Computed values

crystal & space group & case & theory & remark & energy relative to the Cm structure [meV/atom] \\
\hline
Bi$_2$SeTe$_2$ & R3m, No. 160 & - & GFN1-xTB (tight binding) & - & 0.07 \\
zinc-blende GeC & F-43m & - & LAK & doubtful: it includes the strain energy of another functional's geometry & -523.1 \\
3C-SiC & F-43m & - & Tersoff (force field) & - & -487.9 \\
MgZn$_2$O$_3$ & P-3m1, No. 164 & - & LDA & doubtful: it includes the strain energy of another functional's geometry & 23.11 \\
wurtzite SiGe & P6$_3$mc, No. 186 & - & r²SCAN & - & 2.11 \\
MgZnO2 & P3m1 & - & LDA & doubtful: it includes the strain energy of another functional's geometry & 1.39 \\
ZnSiO3 & Pnma & - & LDA & doubtful: it includes the strain energy of another functional's geometry & -116.0 \\
Cd$_2$SeTe & R3m, No. 160 & - & PBE & doubtful: it includes the strain energy of another functional's geometry & -0.16 \\
perovskite lanthanum yttriate & - & started as Pna21 & r²SCAN & - & -29.20 \\
Cd$_4$SeTe$_3$ & Pmm2, No. 25 & - & TPSS & doubtful: it includes the strain energy of another functional's geometry & -3.81 \\
SiSn & P63/mmc & - & PBEsol & doubtful: it includes the strain energy of another functional's geometry & 73.25 \\
rutile-type silicon(IV) oxide & - & - & non-SCC DFTB (tight binding) & - & 163.4 \\